DFT results

[r²SCAN] NaRuAs (P4/nmm), (001) surface: adsorption energy of whole CH4 in r2SCAN = -0.09 eV
[r²SCAN] MnPd7 (Fm-3m), (111) surface: adsorption energy of whole CH4 in r2SCAN = -0.10 eV